{"formula": "Ca7Si2Bi2", "sg": "R-3m", "case": "temperature: 300", "xc": "Boltzmann equation in r2SCAN", "lattice thermal conductivity (κxx + κyy + κzz)/3 at room temperature (r2SCAN, BTE) [W/m-K]": 1.69, "lowest directional κL at room temperature (r2SCAN, phonon BTE) [W/m-K]": 1.28, "κL anisotropy (max/min) at room temperature from the r²SCAN phonon BTE": 1.48, "mean ratio of phonon line width to phonon frequency at room temperature (DFT-BTE, r2SCAN) [%]": 2.60, "relative coherence contribution to the lattice thermal conductivity at room temperature (BTE, r2SCAN) [%]": 12.10}
{"formula": "LuGaO3", "sg": "P63cm", "case": "temperature: 300", "xc": "Boltzmann equation in r2SCAN", "lattice thermal conductivity (κxx + κyy + κzz)/3 at room temperature (r2SCAN, BTE) [W/m-K]": 15.23, "minimum over directions of the r2SCAN lattice thermal conductivity (LTC) at room temperature [W/m-K]": 14.2, "κL anisotropy (max/min) at room temperature from the r²SCAN phonon BTE": 1.21, "mean ratio of phonon line width to phonon frequency at room temperature (DFT-BTE, r2SCAN) [%]": 1.86, "relative coherence contribution to the lattice thermal conductivity at room temperature (BTE, r2SCAN) [%]": 4.08}
{"formula": "Pd3P4S2", "sg": "P21/c", "case": "temperature: 300", "xc": "Boltzmann equation in r2SCAN+rVV10", "lattice thermal conductivity (κxx + κyy + κzz)/3 at room temperature (r2SCAN, BTE) [W/m-K]": 23.53, "mean relative phonon linewidth at room temperature (dispersion-corrected r2SCAN) [%]": 0.5, "relative coherence contribution to the lattice thermal conductivity at room temperature (BTE, r2SCAN) [%]": 0.48}
{"formula": "ordered Hg0.5Cd0.25Zn0.25Te", "sg": "P-42m", "case": "temperature: 300", "xc": "Boltzmann equation in r2SCAN+rVV10", "lattice thermal conductivity (κxx + κyy + κzz)/3 at room temperature (r2SCAN, BTE) [W/m-K]": 0.88, "lowest directional κL at room temperature (r2SCAN, phonon BTE) [W/m-K]": 0.65, "κL anisotropy (max/min) at room temperature from the r²SCAN phonon BTE": 1.53, "mean relative phonon linewidth at room temperature (dispersion-corrected r2SCAN) [%]": 5.5, "relative coherence contribution to the lattice thermal conductivity at room temperature (BTE, r2SCAN) [%]": 10.48}
{"formula": "Nb3CuO8", "sg": "P-1", "case": "temperature: 300", "xc": "Boltzmann equation in r2SCAN", "lattice thermal conductivity (κxx + κyy + κzz)/3 at room temperature (r2SCAN, BTE) [W/m-K]": 5.79, "minimum over directions of the r2SCAN lattice thermal conductivity (LTC) at room temperature [W/m-K]": 2.75, "κph anisotropy (most conductive over least conductive direction) at room temperature in r2SCAN": 2.9, "average frequency-normalised phonon broadening at room temperature at the r2SCAN level [%]": 2.5, "relative coherence contribution to the lattice thermal conductivity at room temperature (BTE, r2SCAN) [%]": 10.43}
{"formula": "MgSi2P2Cl2", "sg": "R-3m", "case": "temperature: 300", "xc": "Boltzmann equation in r2SCAN+rVV10", "lattice thermal conductivity (κxx + κyy + κzz)/3 at room temperature (r2SCAN, BTE) [W/m-K]": 28.77, "lowest directional κL at room temperature (r2SCAN, phonon BTE) [W/m-K]": 1.23, "κL,max/κL,min (r2SCAN+vdW, 300 K)": 34.6, "relative coherence contribution to the lattice thermal conductivity at room temperature (BTE, r2SCAN) [%]": 0.00}
{"formula": "Be2SiO4", "sg": "R-3", "case": "temperature: 300", "xc": "Boltzmann equation in r2SCAN", "lattice thermal conductivity (κxx + κyy + κzz)/3 at room temperature (r2SCAN, BTE) [W/m-K]": 60.57, "minimum over directions of the r2SCAN lattice thermal conductivity (LTC) at room temperature [W/m-K]": 50.3, "κL anisotropy (max/min) at room temperature from the r²SCAN phonon BTE": 1.61, "mean ratio of phonon line width to phonon frequency at room temperature (DFT-BTE, r2SCAN) [%]": 0.31, "relative coherence contribution to the lattice thermal conductivity at room temperature (BTE, r2SCAN) [%]": 1.41}
{"formula": "AlSiCN", "sg": "P3m1", "case": "temperature: 300, grain: 2", "xc": "Boltzmann equation in r2SCAN+rVV10", "lattice thermal conductivity (κxx + κyy + κzz)/3 at room temperature (r2SCAN, BTE) [W/m-K]": 296.57, "lowest directional κL at room temperature (r2SCAN, phonon BTE) [W/m-K]": 231.67, "κL anisotropy (max/min) at room temperature from the r²SCAN phonon BTE": 1.42, "mean ratio of phonon line width to phonon frequency at room temperature (DFT-BTE, r2SCAN) [%]": 0.18, "relative coherence contribution to the lattice thermal conductivity at room temperature (BTE, r2SCAN) [%]": 0.02, "isotropically averaged lattice contribution to the thermal conductivity at room temperature for a crystallite size of 2 nm (Boltzmann equation, r2SCAN functional) [W/m-K]": 4.43}
{"formula": "CuBeAuSnTe4", "sg": "I-4", "case": "temperature: 300", "xc": "Boltzmann equation in r2SCAN+rVV10", "remark": "without scattering by electrons", "lattice thermal conductivity (κxx + κyy + κzz)/3 at room temperature (r2SCAN, BTE) [W/m-K]": 1.63, "lowest directional κL at room temperature (r2SCAN, phonon BTE) [W/m-K]": 1.41, "κL anisotropy (max/min) at room temperature from the r²SCAN phonon BTE": 1.24}
{"formula": "Mg2As2Te2Se3", "sg": "P-3m1", "case": "temperature: 300", "xc": "Boltzmann equation in r2SCAN+rVV10", "lattice thermal conductivity (κxx + κyy + κzz)/3 at room temperature (r2SCAN, BTE) [W/m-K]": 1.52, "mean ratio of phonon line width to phonon frequency at room temperature (DFT-BTE, r2SCAN) [%]": 5.12, "relative coherence contribution to the lattice thermal conductivity at room temperature (BTE, r2SCAN) [%]": 17.39}
{"formula": "PtPdK2Cs2C4", "sg": "P41212", "case": "temperature: 300", "xc": "Boltzmann equation in r2SCAN", "lattice thermal conductivity (κxx + κyy + κzz)/3 at room temperature (r2SCAN, BTE) [W/m-K]": 1.58, "lowest directional κL at room temperature (r2SCAN, phonon BTE) [W/m-K]": 0.42, "κL anisotropy (max/min) at room temperature from the r²SCAN phonon BTE": 5.09, "average frequency-normalised phonon broadening at room temperature at the r2SCAN level [%]": 4.0, "r2SCAN coherence fraction κC/(κP + κC) at room temperature [%]": 29}
{"formula": "BN", "sg": "F-43m", "case": "temperature: 300, grain: 2", "experiment": "thermal conductivity 7.6 W/(cm K) (zincblende, 298 K)", "xc": "Boltzmann equation in r2SCAN+rVV10", "lattice thermal conductivity (κxx + κyy + κzz)/3 at room temperature (r2SCAN, BTE) [W/m-K]": 867.82, "lowest directional κL at room temperature (r2SCAN, phonon BTE) [W/m-K]": 867.82, "κL anisotropy (max/min) at room temperature from the r²SCAN phonon BTE": 1.00, "mean ratio of phonon line width to phonon frequency at room temperature (DFT-BTE, r2SCAN) [%]": 0.00, "relative coherence contribution to the lattice thermal conductivity at room temperature (BTE, r2SCAN) [%]": 0.00}